Computed values

[DFT (PBE)] Re2S3Te (#156), on the lattice of W2S3Te: computed band-gap energy = 0.00 eV